Calculations on the reactant complex of the gas-phase protolysis Co(acac)2 + N2H4 → Co(NH2NH)(acac) + Hacac (quartet; Hacac: acetylacetone (enol), acac: acetylacetonate) with ωB97M-V//ωB97X-D3(BJ) (remark: not checked against measurements) yield a ΔH_298 with respect to the isolated reactants of -48.4 kJ/mol.

Calculations on the product complex of the gas-phase protolysis Ti(N(CH3)2)4 + HCl → Ti(N(CH3)2)3Cl + HN(CH3)2 (singlet) with r2SCAN-D4//ωB97X-D3(BJ) (remark: not checked against measurements) yield a ΔH_298 with respect to the isolated reactants of -138.3 kJ/mol.